Crystal	Space group	System	Method	Remark	Result	experimental value
Co5Pd3(11-20) slab	P3m1	5.2 Å thick film	DFT-r2SCAN	-	γ_surf 1.94 J/m^2	-
Ca5Ag(110) slab	P4/mmm	8.0 Å thick film	HISS	-	electronic density of states near the Fermi level (within about 0.2 eV) 0.802 states/eV per atom	-
ThCu2P2(11-20) slab	P-3m1	5.9 Å thick film	DFT-HSE06	-	EA 3.48 eV	-
SrCa3Zr4N8	C2/m	-	DFT-r2SCAN	-	formation energy from the elements -1.52 eV per atom	-
SiTe	Cmc21	two-dimensional (2D) nanosheet, 2-layer slab	HSE06+D3	-	calculated bandgap 1.16 eV	bulk SiTe (amorphous): optical gap 1.24 eV (mobility edge to mobility edge transition, pump-probe reflectivity)
CsNaZnS2	-	(001) slab, approximately 8 Å thick, indexed in the ordered unit cell, with O on the outermost S sites	HSEsol	-	calculated minimum vertical band gap 3.087 eV	-
NbMo4Cr	P4/mmm	(101) surface, 11.8 Å film	DFT-HSE06	-	electronic density of states near the Fermi level (within about 0.2 eV) 0.567 states/eV per atom	-
Ti2CoAl	R3m	-	PBEsol+DMFT	-	calculated bandgap 0.00 eV	-
HfSn2Se6	R-3	two-dimensional (2D) nanosheet, 1 layer thick	DFT-r2SCAN	-	VBM depth below vacuum 6.42 eV	-
Ti6TaSiC4	P-6m2	-	DFT-r2SCAN	-	electronic density of states near the Fermi level (within about 0.4 eV) 0.441 states/eV per atom	-
Sc2Pd2Ga(100) slab	Immm	4.3 Å thick film	DFT-PBEsol	-	work function φ 4.16 eV	-
RbTlBr3	R-3	Hg dopant on a Tl site (site 1 of 2), 1 in every 6 substituted	BEEF-vdW	doubtful: it includes the strain energy of another functional's geometry	substitutional energy 1.29 eV	-
Co2NiCu	I-4m2	-	HSE12s	-	electronic density of states near the Fermi level (within about 0.2 eV) 0.150 states/eV per atom; electron spin polarization in an energy window around E_F 38.09 %; maximum spin magnetic moment on a single atom 2.231 Bohr magnetons	-
Bi3AsS3	P21/m	-	DFT-r2SCAN	-	lattice parameter along the a axis 8.330 Å; b-axis lattice constant 4.130 Å; unit cell dimension c 11.63 Å	-
YNiZn3(010) slab	P21/m	6.0 Å thick film	HSE12s	-	work function φ 3.59 eV	-
MgI2	P3m1	Te dopant on an I site (site 3 of 6), 1 in every 24 substituted	rVV10	doubtful: the moment doesn't fit the electron count, so bands are partly filled on this k-mesh	total spin moment per cell 0.778 Bohr magnetons; maximum spin magnetic moment on a single atom 0.359 Bohr magnetons	-
TaMo(001) slab	Pmmm	11.4 Å thick film	DFT-HSE06	doubtful: it includes the strain energy of another functional's geometry	γ_surf 2.89 J/m^2	-
ZnBi2F12	P-1	two-dimensional (2D) nanosheet, 1 layer thick	r²SCAN+D3(BJ)+SOC	-	cleavage energy E_cl 0.28 J/m^2	-
Co2NiTe6	P-31m	-	HISS+SOC	-	calculated bandgap 0.00 eV	-
CoNi4(110) slab	I4/m	3.9 Å thick film	DFT-r2SCAN	-	γ_surf 2.66 J/m^2	-
Ta5Co	C2/m	-	N12	-	electronic density of states near the Fermi level (within about 0.2 eV) 0.733 states/eV per atom	-
VNCl4	P-1	neutral antisite Cl on the N sublattice, vs. pure elements, 36 atoms/cell	vdW-DF2	doubtful: it includes the strain energy of another functional's geometry	E_form -0.64 eV	-
SrCrNiP2	F222	-	MACE-MPA-0 (machine-learned potential)	-	cell volume per atom 17.8 Å3/atom	-
Rh3Sn	Pm-3m	(111) surface, 6.8 Å film	rev-vdW-DF2	-	work function φ 4.88 eV	-